MgIn [Cm] by r2SCAN meta-GGA → absorption cross section per unit volume of a small sphere in water from 400 to 700 nm 4.4 μm²/μm³, absorption cross section per unit volume of a small sphere in water from 700 to 1350 nm 1.2 μm²/μm³
Ni2Al9 [P21/c] by r2SCAN meta-GGA → absorption cross section per unit volume of a small sphere in water from 400 to 700 nm 7.5 μm²/μm³, absorption cross section per unit volume of a small sphere in water from 700 to 1350 nm 2.6 μm²/μm³
Mg$_{2}$Ni$_{12}$P$_{7}$ [P-3] by r2SCAN meta-GGA → absorption cross section per unit volume of a small sphere in water from 400 to 700 nm 18 μm²/μm³, absorption cross section per unit volume of a small sphere in water from 700 to 1350 nm 6.3 μm²/μm³
YRh4O8 [R-3m] by r2SCAN meta-GGA → absorption cross section per unit volume of a small sphere in water from 400 to 700 nm 4.6 μm²/μm³, absorption cross section per unit volume of a small sphere in water from 700 to 1350 nm 1.9 μm²/μm³
BaCuBi [P-6m2] by r2SCAN+rVV10 → absorption cross section per unit volume of a small sphere in water from 400 to 700 nm 13 μm²/μm³, absorption cross section per unit volume of a small sphere in water from 700 to 1350 nm 1.4 μm²/μm³
Zn3Ga7 [C2/m] by r2SCAN meta-GGA → absorption cross section per unit volume of a small sphere in water from 400 to 700 nm 4.1 μm²/μm³, absorption cross section per unit volume of a small sphere in water from 700 to 1350 nm 1.1 μm²/μm³
TaNb2Al2 [P4/mbm] by r2SCAN meta-GGA → absorption cross section per unit volume of a small sphere in water from 400 to 700 nm 13 μm²/μm³, absorption cross section per unit volume of a small sphere in water from 700 to 1350 nm 5.5 μm²/μm³
La2Pt4ZnSb3 [P-4m2] by r2SCAN meta-GGA → absorption cross section per unit volume of a small sphere in water from 400 to 700 nm 17 μm²/μm³, absorption cross section per unit volume of a small sphere in water from 700 to 1350 nm 8.1 μm²/μm³
La$_{3}$RuAl$_{3}$Ge$_{2}$ [P-62m] by r2SCAN meta-GGA → absorption cross section per unit volume of a small sphere in water from 400 to 700 nm 9.3 μm²/μm³, absorption cross section per unit volume of a small sphere in water from 700 to 1350 nm 3.6 μm²/μm³
Ba$_{2}$Zn$_{6}$Si$_{3}$ [P-62m] by r2SCAN meta-GGA → absorption cross section per unit volume of a small sphere in water from 400 to 700 nm 9.3 μm²/μm³, absorption cross section per unit volume of a small sphere in water from 700 to 1350 nm 3.7 μm²/μm³
Lu6FeSb2 [P-62m] by r2SCAN meta-GGA → absorption cross section per unit volume of a small sphere in water from 400 to 700 nm 16 μm²/μm³, absorption cross section per unit volume of a small sphere in water from 700 to 1350 nm 6.1 μm²/μm³
Ag$_{2}$SbAsTe$_{4}$ [P2/m] by r2SCAN+rVV10 → absorption cross section per unit volume of a small sphere in water from 400 to 700 nm 5.7 μm²/μm³, absorption cross section per unit volume of a small sphere in water from 700 to 1350 nm 1.5 μm²/μm³